Simulation summary

With r2SCAN+rVV10, we obtain for orthorhombic LaI2Br (Cmcm) an exfoliation energy normalised by in-plane area of 13.1 meV/Å², an E_exfoliation of 71 meV/atom, a single-layer ionization energy (IE) of 6.55 eV and a monolayer electron affinity of 3.67 eV.
Calculations on a (110) slab of monoclinic NaZnSO4F (C2/c) (O termination above NaSO, from the bulk band edges) with DFT (r2SCAN) yield a valence band maximum below the vacuum level of 8.19 eV.
With r2SCAN with HSE06 band edges, we obtain for a Sc vacancy defect in calcium ferrite-type Sc2SrO4 (crystallographic site 4c, frac. coords. [0.07, 0.25, 0.39]) (remark: further charges may be stable) a 300 K emission peak width (FWHM) for capture of a CBM electron by the -2 charge state of 0.64 eV.
Calculations on the (11-1) surface of CaNbF7 (P21/m) (ending in F over 3 F) with DFT (r2SCAN) yield an energy of occupied surface states above the valence band maximum of 0.26 eV and an azimuthally averaged tensile surface stress of 1.1 N/m.
Calculations on a (20-1) slab of monoclinic Cr2Sm2C3 (C2/m) (Sm termination above C and, on the other side, C termination above Cr) with DFT (r2SCAN) yield a mean surface energy γ of 1.71 J/m² and an average of the principal surface stresses (mean of both faces, tension positive) of -0.2 N/m.
Calculations on the dilute limit of Mn doping in trigonal Ti3O (P-31c) with DFT (r2SCAN) (remark: it replaces Ti) yield a solution energy at the solubility limit of 1.11 eV, a ΔV on adding the solute of -1.1 Å³ per solute atom and a solute magnetic moment of 3.4 μB.
With r2SCAN+rVV10, we obtain for Ba2CuAu (R3m) an E_form of -0.37 eV/atom.
Calculations on substitutional Li on the Zn site in orthorhombic BeZn3O4 (Pmn21) (2a (0, 0.15, 0)) with r2SCAN with HSE06 band edges (remark: further charges may be stable) yield a 0–0 transition energy for electron capture starting from charge state 0 of 2.82 eV, a reorganisation energy λ for electron capture by a centre of charge 0 of 0.80 eV, a mean phonon energy ħω for electron capture at q = 0 of 64 meV, a lower bound on the electron–phonon coupling strength (Huang–Rhys S) for electron capture at defect charge 0 of 12.6, a classical barrier for nonradiative electron capture in the 0 charge state of 1.27 eV and a peak emission energy Eem for electron capture at charge 0 (if radiative) of 2.01 eV.
With r2SCAN+rVV10, we obtain for a (210) slab of cubic ordered Mg0.75Cd0.25Se (P-43m) (a half layer of Mg termination above 2 Se, from the bulk band edges) a valence band maximum below the vacuum level of 6.47 eV.
With r2SCAN+rVV10, we obtain for a (10-1) slab of monoclinic N2H8PaF7 (P21/c) (F termination above F, from the bulk band edges) an electron affinity (EA) of 4.68 eV.
With r2SCAN+rVV10, we obtain for monoclinic PaTl2NaBr8 (P2/m) a volume per atom of 36.9 A^3/atom.
Calculations on an interstitial H atom in monoclinic YOF (P21/c) (defect formation energy minimized over growth conditions) with r2SCAN with HSE06 band edges yield a defect formation energy E^f for a mid-gap Fermi level of 1.62 eV.